GGA-PBEsol gives a (11-20)-oriented slab of PdMg₃ (thickness of about 12 Å, with substitution of the outermost Mg by Cd) a work function of 4.21 eV.